DFT results

crystal	case	theory	remark	result
Si(111):H (one H per top Si atom) after exchange of 5.2 H per nm² for F	one impact of a neutral 25 eV Ar atom, incident along the normal, on a line that passes 1.28 Å from F 1.6 Å above the top and 1.25 Å from Si 0.1 Å below the top, slab at 0 K, depths below the host's highest atom, negative above it	r²SCAN molecular dynamics	one trajectory, not a mean	depth coordinate of the projectile at time 32.6 fs -1.43 angstrom; depth coordinate of the projectile at time 39.9 fs -0.86 angstrom; depth coordinate of the projectile at time 87.9 fs 1.50 angstrom; depth coordinate of the projectile at time 227.4 fs 1.92 angstrom; depth coordinate of the projectile at time 336.9 fs 0.83 angstrom; depth coordinate of the projectile at time 498.9 fs 1.56 angstrom
clean m-HfO2(-111)	one impact of a neutral 50 eV Ar atom, incident at 75° from the normal, on a line that passes 1.67 Å from Hf 0.9 Å below the top and 1.94 Å from O 0.4 Å below the top, slab at 0 K, depths below the host's highest atom, negative above it	r²SCAN molecular dynamics	one trajectory, not a mean	depth coordinate of the projectile at time 0.8 fs -3.15 angstrom; depth coordinate of the projectile at time 5 fs -2.98 angstrom; depth coordinate of the projectile at time 9.2 fs -2.81 angstrom; depth coordinate of the projectile at time 13.4 fs -2.64 angstrom; depth coordinate of the projectile at time 17.6 fs -2.47 angstrom; depth coordinate of the projectile at time 21.7 fs -2.30 angstrom
pristine amorphous Al2O3 surface	one impact of a neutral 35 eV Ar atom, incident along the normal, aimed at a point 0.1 Å from the highest atom, which is O, on a line that passes 0.10 Å from O at the top and 1.49 Å from Al 0.5 Å below the top, slab at 0 K, depths below the host's highest atom, negative above it	r²SCAN molecular dynamics	one trajectory, not a mean; a learned potential made the glass	depth coordinate of the projectile at time 1 fs -3.32 angstrom; depth coordinate of the projectile at time 6 fs -2.67 angstrom; depth coordinate of the projectile at time 11 fs -2.03 angstrom; depth coordinate of the projectile at time 17.2 fs -1.31 angstrom; depth coordinate of the projectile at time 19.5 fs -1.10 angstrom; depth coordinate of the projectile at time 25.8 fs -0.68 angstrom
uncovered W(100) substrate	one impact of a neutral 25 eV He atom, incident along the normal, on a line that passes 1.63 Å from W at the top and 1.06 Å from W 1.5 Å below the top, slab at 0 K, depths below the host's highest atom, negative above it	r²SCAN molecular dynamics	the slab is thin for this impact; one trajectory, not a mean	depth coordinate of the projectile at time 0.4 fs -3.12 angstrom; depth coordinate of the projectile at time 2.3 fs -2.47 angstrom; depth coordinate of the projectile at time 4.1 fs -1.82 angstrom; depth coordinate of the projectile at time 6 fs -1.17 angstrom; depth coordinate of the projectile at time 8 fs -0.52 angstrom; depth coordinate of the projectile at time 10 fs 0.12 angstrom
TiN(100) surface without adsorbates	one impact of a neutral 25 eV Ar atom, incident along the normal, on a line that passes 1.08 Å from N at the top and 1.12 Å from Ti 0.2 Å below the top, slab at 0 K, depths below the host's highest atom, negative above it	r²SCAN molecular dynamics	one trajectory, not a mean	depth coordinate of the projectile at time 38.5 fs -0.71 angstrom; depth coordinate of the projectile at time 65.5 fs -0.95 angstrom; depth coordinate of the projectile at time 88 fs -1.57 angstrom; depth coordinate of the projectile at time 107.6 fs -2.20 angstrom; depth coordinate of the projectile at time 140.7 fs -3.37 angstrom; depth coordinate of the projectile at time 158.7 fs -4.04 angstrom